| Crystal | Symmetry | Theory | Result |
|---|---|---|---|
| SrCa3Ni2 | C2/m, no. 12 | r2SCAN+rVV10 | 46 component of the elastic stiffness tensor in Voigt notation -4.7 GPa |
| NbIn2 | P4/mmm, no. 123 | r2SCAN | 11 component of the elastic stiffness tensor in Voigt notation 201 GPa; 12 component of the elastic stiffness tensor in Voigt notation 34.9 GPa; 13 component of the elastic stiffness tensor in Voigt notation 50.8 GPa; 33 component of the elastic stiffness tensor in Voigt notation 233 GPa; 44 component of the elastic stiffness tensor in Voigt notation 42.6 GPa; 66 component of the elastic stiffness tensor in Voigt notation 7.3 GPa |
| Zr8C4O3 | C2/m, no. 12 | r2SCAN | 46 component of the elastic stiffness tensor in Voigt notation -0.4 GPa |
| YBiNi2O6 | R3, no. 146 | r2SCAN+U | 15 component of the elastic stiffness tensor in Voigt notation -5.6 GPa |